Crystal & Space group & Functional & Electron-phonon coupling λ \\
\hline
CaBeGe & P-6m2 & linear response in PBEsol & 0.40 \\